First-principles data

PET-OMAD-S (machine-learned potential) predicts that La2Cu3AlSn4 (space group P-4m2) has a mean atomic volume of 21 A^3/atom.